Calculated properties

L10 MnGa (P4/mmm, tetragonal) (pressure: 6 GPa) was studied in AM05, where its magnetization M equals 1.21 Bohr magnetons per atom. Within GFN1-xTB (tight binding), W2Mo2S5Se3 (P3m1, trigonal) ((0001) in-plane biaxial strain of +3%) is found to have a calculated band-gap energy of 0.00 eV.